DFT-PBEsol predicts that Ga<sub>7</sub>BAs<sub>8</sub> (Pm) has a lowest zone-center optical phonon frequency (negative if imaginary) of 54.29 cm-1. DFT-r2SCAN predicts that RbAgCl<sub>2</sub> (P-3m1) has an a of 4.169 Å, a c-axis lattice parameter of 7.276 Å, a calculated density of 4.006 g/cm3 and an average distance from each atom to its closest neighbor of 2.926 Å. DFT-PBEsol gives La3ScC (Pm-3m) a V/N of 28 Å3/atom. revPBE gives Sr<sub>2</sub>TiPbO<sub>6</sub> (P4/mmm) a formation energy of -2.3 eV/atom. DFT-PBE predicts that ScInN2 (R-3m) (+1% biaxial strain in the (0001) plane) has a strain energy of 3.021 meV/atom and an average in-plane normal stress (+ tensile, − compressive) of 3.993 GPa. PBE+U gives LuEu2Rh3Si8 (Immm) a formation energy of -0.5 eV/atom. SevenNet-l3i5 (machine-learned potential) gives CdInAlO<sub>4</sub> (Imma) ([001]–[100] shear strain: +2.25%) a strain energy of 1.516 meV/atom and a shearing stress (τ) of 1.718 GPa. DFT-PBEsol gives GaAlB2N4 (Amm2) (-1% uniaxial strain along [100]) a V/N of 8 Å3/atom.